Simulation summary

the reactant complex of the gas-phase ligand exchange AlF3 + SiH2I2 → AlF2I + SiH2FI, singlet by r2SCAN-D4//ωB97X-D3(BJ) (remark: not checked against measurements) → 298 K enthalpy referenced to the isolated reactants -57.9 kJ mol⁻¹
Si(001)-(2×1):H, reaction SiH3(g) + H* → SiH4(g) (abstraction by a radical) at a surface Ge atom next to Ge, periodic surface cell, 2.36 nm² by HSE06-D3(BJ)//r2SCAN+rVV10 (remark: not checked against measurements) → adsorption energy prior to reaction, negative for binding -0.34 eV, energy of the separated products relative to the separated reactants -0.81 eV, reaction energy to the adsorbed product state, referenced to the separated reactants, before desorption -1.14 eV, energy required to desorb the gaseous product 0.33 eV
a-InGaZnO (In:Ga:Zn = 10:1:1), O atom (neighbours In at 2.04 Å (which has 5 O), In at 2.08 Å (6 O), In at 2.09 Å (5 O)), melt-quench model no. 4, without defects, 1 eV smearing, energy calibration from the experimental ZnO peak position by r2SCAN with half a core hole (remark: such values missed their lab check; a learned potential made the glass) → onset energy of the oxygen K-edge NEXAFS spectrum at the 0.25 Mb level 531.23 eV, centroid energy of the O K-edge absorption spectrum between 528 and 548 eV 538.82 eV, O K-edge XAS peak position (1st of 3 peaks) 533.2 eV, O K-edge absorption peak energy (2nd of 3 peaks) 538.3 eV, position of the 3rd of 3 oxygen K-edge X-ray absorption peaks 540.7 eV
gaseous GeCl3(NMe2) by PBE0-D3(BJ) → dipole moment μ 2.66 D, HOMO level -7.30 eV, theoretical frontier orbital energy gap 5.75 eV, zero-point vibrational energy 228.1 kJ mol⁻¹, standard molar entropy at 298 K 425 J/(mol K), harmonic wavenumber of the most intense infrared absorption 3000 cm-1
wurtzite GaN with 12.5% Zn and 12.5% Si on the cation sublattice, stress-free, single Ga36Zn6Si6N48 special quasirandom structure, collective polarization reversal through the hexagonal-BN-like intermediate by DFT (PBEsol) (remark: the same calculation in r2SCAN+rVV10 missed its lab check; real films switch at far lower fields) → intrinsic coercive field from the maximum slope of the switching path, forward 40.3 MV/cm, theoretical intrinsic coercivity from the steepest slope of the polarization-reversal path, backward 40.7 MV/cm
amorphous GaZnO_x (Ga/Zn = 5/1), O atom (bonded to 3 Ga; 3.45 Å from the defect) at interstitial H (charge -1; as a hydroxyl; nearest metals Ga at 2.6 Å, Zn at 2.7 Å, Ga at 3.1 Å, Ga at 3.2 Å and Ga at 3.3 Å) by HSE06 on r2SCAN geometries (remark: such values missed their lab check; a learned potential made the glass; metals trap two of the electrons, and in HSE06 such forms are almost never as stable as charge +1; includes a lasting rearrangement of the glass) → ¹⁷O C_Q 5.79 MHz
SiH2(NHtBu)2 adsorbed on bare Si(100), with buckled dimers (p(2×2)), adsorbed as the whole molecule, 0.42 per square nanometre by rev-vdW-DF2//r2SCAN+rVV10 (remark: the same calculation in r2SCAN+rVV10 missed its lab check; at best metastable, as a reacted form is lower in r2SCAN+rVV10) → electronic adsorption energy ΔE_ads, exothermic negative -1.72 eV
amorphous Si3N4 with 4.3×10¹⁴ cm⁻² NH2 and 4.3×10¹⁴ cm⁻² NH, dimethylbis(methylcyclopentadienyl)hafnium adsorbed on a full inhibitor layer of acetylacetone (enol) (bound by Hacac + NH2* → C5H7O2* + NH3; 3.4 per nm²), in-plane cell area 1.16 nm², pressure of the gas 10 Pa by transition-state theory on HSE06-D3(BJ)//r2SCAN+rVV10 (remark: not checked against measurements; one patch of a glass that a learned potential made; the slab has a lower form; with estimated vibrations) → log10(equilibrium coverage) of the molecularly adsorbed species at 250 °C, as a fraction of sites and with reactions neglected -7.7